DFT results

Y₂AuIn₈ (space group No. 123)
functional: r2SCAN
resistivity times mean free path along worst axis: 25.4 ×10⁻¹⁶ Ω m²

Mn₃Pt (space group No. 139)
functional: r2SCAN
resistivity times mean free path along worst axis: 30.6 ×10⁻¹⁶ Ω m²

SrIrAs2 (space group Cmcm)
functional: r2SCAN
resistivity times mean free path along worst axis: 46.6 ×10⁻¹⁶ Ω m²

LaPd4CuIn2 (space group R-3m)
functional: r2SCAN
resistivity times mean free path along worst axis: 23.0 ×10⁻¹⁶ Ω m²

CaMgAg₂Ga₂ (space group No. 164)
functional: r2SCAN
resistivity times mean free path along worst axis: 25.6 ×10⁻¹⁶ Ω m²

La₃Mg₃Ir₂Au (space group No. 189)
functional: r2SCAN
resistivity times mean free path along worst axis: 28.8 ×10⁻¹⁶ Ω m²

CuMn3O8 (space group R-3m)
functional: r2SCAN+U+rVV10
resistivity times mean free path along worst axis: 140 ×10⁻¹⁶ Ω m²
spin polarisation of current: -98 %

PdPt₅As (space group No. 123)
functional: r2SCAN
resistivity times mean free path along worst axis: 9.07 ×10⁻¹⁶ Ω m²